{"formula": "NaBa₄Sb₃O₁₂", "sg": "Im3̄m, No. 229", "case": "N replacing O (NO), on the 12d position, fractional coordinates 0.25, 0, 0.5", "xc": "r²SCAN with HSE06 band edges", "unpaired-spin count for q = +1": 2, "unpaired-spin count for q = 0": 1, "unpaired-spin count for q = -1": 0.00}
{"formula": "indium sesquiselenide", "sg": "Cc, No. 9", "case": "In self-interstitial (Inᵢ)", "xc": "r²SCAN+rVV10 with HSE06 band edges", "unpaired-spin count for q = +3": 0.00, "unpaired-spin count for q = +2": 1, "unpaired-spin count for q = +1": 0.00}
{"formula": "ordered Ga₀.₅Al₀.₅Sb", "sg": "R3m, No. 160", "case": "vanadium replacing Ga", "xc": "r²SCAN+rVV10 with HSE06 band edges", "unpaired-spin count for q = 0": 2, "unpaired-spin count for q = -1": 3}
{"formula": "Ge₃SeS₂", "sg": "P2₁/m, No. 11", "case": "vanadium replacing Ge, 2e site (0.26, 0.25, 0.49)", "xc": "r²SCAN+rVV10 with HSE06 band edges", "remark": "further charges may be stable", "unpaired-spin count for q = 0": 3, "unpaired-spin count for q = -2": 3}
{"formula": "Ba₂Ge₂Te₅", "sg": "Pna2₁, No. 33", "case": "Sb replacing Te (SbTe), Wyckoff position 4a (0.06, 0.68, 0.95)", "xc": "r²SCAN+rVV10 with HSE06 band edges", "unpaired-spin count for q = 0": 1, "unpaired-spin count for q = -1": 0.00}
{"formula": "C40 chromium disilicide", "case": "As replacing Si (AsSi)", "xc": "r²SCAN with HSE06 band edges", "unpaired-spin count for q = +1": 0.00, "unpaired-spin count for q = 0": 1}
{"formula": "antimony thiophosphate", "sg": "P1̄, No. 2", "case": "S vacancy (VS), lattice site 2i, frac. coords [0.2, 0.87, 0.75]", "xc": "r²SCAN+rVV10 with HSE06 band edges", "remark": "further charges may be stable", "unpaired-spin count for q = +2": 0.00, "unpaired-spin count for q = 0": 0.00, "unpaired-spin count for q = -1": 1, "unpaired-spin count for q = -2": 0.00}
{"formula": "ScAlTeO₆", "sg": "P3̄1c, No. 163", "case": "Sb replacing Te (SbTe)", "xc": "r²SCAN with HSE06 band edges", "remark": "further charges may be stable", "unpaired-spin count for q = 0": 1, "unpaired-spin count for q = -1": 0.00}